{"formula": "CH2* → CH* + H* on W(110)", "xc": "rev-vdW-DF2", "remark": "this method missed its lab check", "reaction barrier measured from the adsorbed reactant [eV]": 0.18}